DFT results

| formula | space group | method | result |
|---|---|---|---|
| CeAsO3 | P21/c | r2SCAN+U | mean net atomic charge of Ce from Bader analysis 2.22 e; mean net atomic charge of As from Bader analysis 1.69 e; mean net atomic charge of O from Bader analysis -1.30 e |
| BaLaBi | I4/mmm, tetragonal | r2SCAN+rVV10 | G-modulus 16.9 GPa; elastic modulus 43.3 GPa; Poisson's ratio 0.28; calculated density 6.81 g cm⁻³; bulk modulus B 32.8 GPa; elastic anisotropy (universal index) 0.28 |
| Zr5Zn | C2/m, monoclinic | DFT (r2SCAN) | average volume per atom 21.4 Å3/atom |
| CrSb2 | Pnnm, orthorhombic | DFT (r2SCAN) | N(EF) with SOC 0.24 per eV per atom |